Simulation summary

Ti₄IrAu in P4/mmm, #123, at the lattice parameters of Ti₄IrCu by DFT (r2SCAN) → calculated energy band gap 0.0 eV
Sc₂PtPd in Fm3̄m, #225 by DFT (r2SCAN) → density of states within about 0.2 eV of the Fermi energy 0.598 states/eV per atom, Fermi-surface average of v_F 6.248 10⁵ m/s, intraband plasma frequency ω_p (isotropic average) 6.070 eV, mean ρ_0 × λ over crystal directions 9.029 10⁻¹⁶ Ω m²
ordered HfIn₀.₅Ga₀.₅ in P4/mmm, #123 by WC → elastic stiffness constant C33 186.0 GPa, elastic stiffness constant C44 78.66 GPa, Poisson's ratio ν_H in the Hill approximation 0.295, polycrystalline longitudinal elastic wave velocity v_l 4.074 km s⁻¹, isotropic aggregate V_S 2.198 km s⁻¹, Debye temperature Θ_D from the average sound velocity 271.8 K
ZnPb₃Sn₂Te₆ in C2/m, #12 by DFT (r2SCAN) → ΔH_f -0.4 eV per atom